DFT results

Mg3Rh3In [#166] / DFT-r2SCAN / EFG tensor eigenvalue V_zz for In 20.7 ×10²¹ V/m² / EFG asymmetry parameter η at the In site 0.00 / In NQCC (absolute value) 386 MHz / highest In NQR frequency 64.3 MHz